Calculated properties

* GeCu2O4 in I-42m: r2SCAN electronic density of states near the Fermi level (within about 0.2 eV) 0.445 states/eV per atom